First-principles data

C6H7ClN2O2 (P-1) by r2SCAN+rVV10 → per-atom electron population of the occupied C(2p) states 2.5, C 2p-band center vs. VBM (occupied states) -5.39 eV, per-atom electron population of the occupied H(1s) states 0.5, H 1s-band center vs. VBM (occupied states) -6.77 eV, per-atom electron population of the occupied O(2p) states 4.6, O 2p-band center vs. VBM (occupied states) -3.88 eV
trigonal Nb2Se3S (P3m1, #156) by HSE06 hybrid DFT → largest absolute integrated magnetization in any Nb atomic sphere 0.59 μ_B
ZrCo4Ag (F-43m) by r2SCAN meta-GGA → net magnetization 1.0 μB/atom
NaPrO2 (I41/amd) by r2SCAN shifted to the HSE06 gap → refractive index for 589 nm light polarised normal to the c axis 1.90, refractive index at 589 nm for light polarized along c 1.92